Task: estimate the r2SCAN molecular dynamics result for the recoil ejection of W from the surface of initially clean W(110) with 7.1 O atoms added per nm² (W launched straight out along the surface normal, E_recoil = 14.09 eV, 10×W-W + 2×W-O bonds, 1.15 Å under the highest atom, A = 0.85 nm², T = 0 K, one run).
Answer: E_⊥(W) at t = 140.06 fs 1.61 eV, E_⊥(W) at t = 182.01 fs 1.11 eV, E_⊥(W) at t = 232.31 fs 0.84 eV and E_⊥(W) at t = 286.3 fs 0.73 eV